DFT results

We ran LAK ΔSCF on r²SCAN geometries on a Pt atom (bonded to 1 N at 2.04 Å and 7 Pt at 2.66 to 2.96 Å; bonded to the added N; in the electrode's outer plane) at interstitial N (1.2 Å outside the electrode's outer plane) in a stack of monoclinic-phase HfO<sub>2</sub>(010) between two Pt(111) electrodes (remark: atoms' shifts narrowly missed their lab check; one small model of the interface) and found that its core-level Pt 4f binding-energy shift (relative to the same atom without the defect) is 0.56 eV.